SevenNet-0+D3(BJ) (machine-learned potential) predicts that Sr2ZrSnO6 [I4/m, #87] has a ΔE_mix vs. I4/mcm SrSnO3 and I4/mcm SrZrO3 of -19.37 meV atom⁻¹.